DFT results

NaInPo2 (I4/mcm) by HSE06 hybrid DFT -> calculated direct band gap 0.97 eV, calculated band gap with SOC 0.29 eV, calculated direct band gap with SOC 0.38 eV
LiSbTeO<sub>6</sub> (P-31c) by r2SCAN meta-GGA -> calculated direct band gap 3.37 eV, calculated band gap with SOC 3.18 eV